Calculated properties

α-cristobalite SiO$_2$(101) with a single-silanol density of 4.9 nm⁻², reaction O-H* + BEt3 → O-BEt2* + C2H6 (first ligand exchange), 1.63 nm² cell
functional: r2SCAN+rVV10
remark: charges from the smooth valence density
effective Bader charge at the TS geometry of the O atom taking part in the reaction: -1.49 e
effective Bader charge at the TS geometry of the H atom taking part in the reaction: 0.47 e
effective Bader charge at the TS geometry of the B atom taking part in the reaction: 1.99 e
effective Bader charge at the TS geometry of the C atom taking part in the reaction: -0.59 e

bare MgO(100), ordered monolayer of the thiol C12H26S (R-SH → RS* + H*, R = dodecyl, H* on a surface anion)
functional: rev-vdW-DF2
remark: this kind of calculation missed its lab check; at one density or more, protons moved, so the layer isn't quite the equation's product
energetically most favorable coverage on a per-molecule basis (out of 3.25, 3.79 and 4.55): 3.25 molecules/nm²

monoclinic zirconia in P2$_1$/c, #14, carbon interstitial (C$_\text{i}$), net spin 1 μB at charge -3 and 0 μB at charge -4, in a metastable form at charge -3
functional: HISS
remark: one charge is never the lowest (negative U); the same atoms are lower as another defect; the host also self-traps holes; such barriers missed their lab check, and real ones can be far lower
ΔE$_b$ for h⁺ capture (Marcus), initial charge state -4: 1.35 eV

bare Cu(111), reaction NMe2* + H* → HNMe2 (ligand's removal by adsorbed hydrogen; following HNMe2 → NMe2* + H*), 0.88 nm² cell
functional: r2SCAN+rVV10
Bader atomic charge Q(N) of the reacting atom in the transition-state structure: -1.01 e
Bader atomic charge Q(H) of the reacting atom in the transition-state structure: -0.10 e

monoclinic (P21/c) Hf0.25Zr0.75O2 with Ba on 3.12% of the cation sites and compensating vacancies on 1.56% of the O sites, stress-free, one quasi-random Zr24Hf7BaO63 cell
functional: HSE06 on r2SCAN+rVV10 geometries
remark: not checked against measurements
highest occupied electronic level measured from that of the polar Pca2_1 structure, with energies lined up at the anions: 0.01 eV
conduction band minimum relative to that of the polar Pca21 phase (aligned at the anions): 0.00 eV

SiH2I2 adsorbed on Si-terminated CoSi2(111) precovered with 3.4 (EtCp) per nm², 1.49 nm² cell
functional: r2SCAN+rVV10//rev-vdW-DF2
remark: the same calculation in rev-vdW-DF2 missed its lab check on clean surfaces; the layer has a lower arrangement that the search missed; the clean surface's cell may differ in width
adsorption energy relative to that on the clean surface (positive = destabilized): 0.03 eV

germanium in P6$_3$/mmc, #194, O substituting for Ge at the I3-type (T2) stacking fault on the (0001) plane, charge 0, relative to its site in the bulk
functional: HSE06 on r2SCAN geometries (VASP)
remark: not checked against measurements
E$_{site}$ at d = 1.2 Å from the fault center (hexagonal layer): 0.075 eV
relative energy of the site with local cubic stacking at a distance of 2.1 Å from the middle of the fault: 0.049 eV
relative energy of the site with local cubic stacking at a distance of 4.5 Å from the middle of the fault: 0.048 eV

ordered Hf$_{0.5}$Zr$_{0.5}$O$_2$ in Pc, #7, titanium atom occupying a hafnium lattice site neighboring a scandium atom occupying a hafnium lattice site (Ti$_\text{Hf}$–Sc$_\text{Hf}$), polar orthorhombic phase, Hf and Zr in alternate (001) planes, charge 0, spin 1/2, about C1 symmetry, nucleus: Hf with 7 O at 2.02 to 2.41 Å, 4.68 Å from the atom with the most spin
functional: PBEsol on HSE06 geometries
remark: a lower, rearranged state exists
net unpaired spin inside the atomic Voronoi polyhedron: 0.001 electrons